* Hf2Si2O5N2 in the amorphous state, reaction Si-O + H2 → Si-H + H-O of one molecule with one Si-O bond, one bond picked for low E_TS, r = 1.64 Å, attacked Si coordination: 3 O + 1 N, leaving O coordination: 1 Si + 2 Hf at 90°/138° to the bond: r2SCAN+rVV10 (remark: this method missed its lab check on reaction energies; a learned potential made the glass; other bonds change too; the search is unsure in glasses with a metal; the attacked bond doesn't fully break) free energy of reaction (each gas at 1 bar, 25 °C) 1.51 eV, free energy of reaction (each gas at 1 bar, 400 °C) 1.98 eV, free energy of reaction (each gas at 1 bar, 900 °C) 2.60 eV